Calculated properties

| crystal | space group | case | theory | remark | result |
|---|---|---|---|---|---|
| H-Ge(111) surface with each top Ge atom singly terminated | - | etch step F2(g) → F (on a further Ge) + F (on a further Ge), with the surface's Ge-H parted, and Ge-H and H-F formed (the first reaction of F2 near the Ge-Ge back bond of (*Ge)GeF3; once the site has reacted with 2 HF), 1.25 nm² cell | r2SCAN+rVV10 | this method missed its lab check on barriers; another bond may react more easily; no saddle was found; the barrier from the intact adsorbed state is unknown | activation energy barrier with the start of the path taken as zero 0.00 eV |
| silicon-rich a-SiN:H ([H] = 13 at.%, cell composition Si52N56H16) | - | reaction Si-N + HCl → Si-Cl + H-N of one molecule with one Si-N bond, mean over 3 typical bonds | r2SCAN on r2SCAN+rVV10 geometries | the same calculation in r2SCAN+rVV10 missed its lab check on reaction energies; the glass is a bond-switching model; many such bonds gave no path; at some sites the attacked bond doesn't fully break | energy change on reaction, starting from the free gas and the gas-free glass (negative when favoured) 1.01 eV |
| bixbyite indium sesquioxide | Ia-3 | F_i-Zr_In pair, charge +1, spin 1/2, on the In site with 6 O at a mean 2.19 Å, about C1 symmetry, nucleus: O with 2 In at 2.13 to 2.33 Å, 1 Zr at 2.14 Å and 1 F at 2.23 Å, with the most spin | PBEsol on HSE06 geometries | a lower, rearranged state exists | ¹⁷O Fermi contact term -30.0 MHz; uniaxial hyperfine constant b of the oxygen-17 nucleus (A∥ = a + 2b) -94.8 MHz; C_Q(¹⁷O) -8.07 MHz; ∫(ρ↑ − ρ↓) dV over the atom's Voronoi cell 0.629 electrons |
| a-In–Ga–Zn–O with cation ratio In:Ga:Zn = 2:3:1 | - | O atom (bonded to 1 In, 2 Ga and 1 Zn; 2.60 Å from the defect) at interstitial H (charge -1; as H on metal; nearest metals In at 1.9 Å, In at 1.9 Å, In at 2.8 Å, Ga at 3.0 Å and Ga at 3.1 Å) | LAK on r2SCAN geometries | such values missed their lab check; a learned potential made the glass; usually not the lowest form at this charge; includes a lasting rearrangement of the glass | nuclear quadrupole coupling constant C_Q of ¹⁷O -2.07 MHz |
| Al3Hf | I4/mmm | free-standing 1.41 nm thick (112) film, D022 structure, 6 atomic layers, 300 K, current along [11-1] | PBEsol on rescaled r2SCAN geometries | not checked against measurements | width-normalized ballistic conductance at ΔE_F = -0.2 eV 6.91 G₀/nm; width-normalized ballistic conductance at ΔE_F = -0.1 eV 6.60 G₀/nm; width-normalized ballistic conductance at ΔE_F = +0.1 eV 7.18 G₀/nm; width-normalized ballistic conductance at ΔE_F = +0.2 eV 6.29 G₀/nm |
| elementary step CH2C* → CHC* + H* on N-covered Ir(111) with 3.9 preadsorbed N atoms per nm² | - | 1.03 nm² cell | harmonic transition-state theory on optB88-vdW//rev-vdW-DF2 | the same calculation in rev-vdW-DF2 missed its lab check on clean surfaces' barriers | lg(k_fwd/s⁻¹) at 200 °C -3.3; lg(k_fwd/s⁻¹) at 300 °C -0.3; lg(k_fwd/s⁻¹) at 400 °C 1.7; lg(k_rev/s⁻¹) at 300 °C, site-normalised, unit coverages 6.2 |
| hydroxylated monoclinic HfO2(001), with 7.6 bridging OH per nm², then modified (added HCl: 5.7 per nm²) | - | recoil ejection of Cl from the surface, kick along the outward normal to the Cl atom, which has no covalent bonds to the surface and is outermost, 1.06 nm² cell at 0 K | PBEsol on r2SCAN geometries | not checked against measurements; it's an ion on the surface but leaves neutral, so this includes moving an electron | unrelaxed binding energy of Cl (cost of removal as a neutral atom, all atoms fixed) 5.63 eV |
| thermal atomic layer deposition of molybdenum from Mo(N(CH3)2)4 and B2H6 on the Mo(111) surface | - | doses: 10 Pa for 2 s then 100 Pa for 10 s, with 5 s purges | a mean-field microkinetic model on optB88-vdW//rev-vdW-DF2 (worse than guessing on published processes) | this model missed its lab check; the model has no sink for the precursor's carbon, so any that stays limits growth; saturation is unsure, as dense layers rebuild the surface; no growth of Mo, with solid B favoured; that may be false, as this functional puts deposition too far uphill | net GPC (Mo, 200 °C) 0.00 atoms/nm²; net GPC (Mo, 300 °C) 0.00 atoms/nm²; net GPC (Mo, 400 °C) 0.00 atoms/nm² |